First-principles data

hexagonal V$_4$GaC$_3$ in P6$_3$/mmc, #194, Ge at infinite dilution | DFT (r2SCAN) | C-site substitutional solution enthalpy of Ge 4.02 eV | ΔH$_{sol}$(Ge on C site) at saturation 4.02 eV | volume change per Ge atom substituting for C 12.0 Å^3
HfNb5C6 in C2/m, dilute Ge solute | DFT (r2SCAN) | C-site substitutional solution enthalpy of Ge 3.60 eV | ΔH$_{sol}$(Ge on C site) at saturation 3.60 eV | volume change per Ge atom substituting for C 12.9 Å^3
monoclinic Ti$_5$VC$_4$ in C2/m, #12, Ge at infinite dilution | DFT (r2SCAN) | C-site substitutional solution enthalpy of Ge 1.30 eV | ΔH$_{sol}$(Ge on C site) at saturation 2.94 eV | volume change per Ge atom substituting for C 12.8 Å^3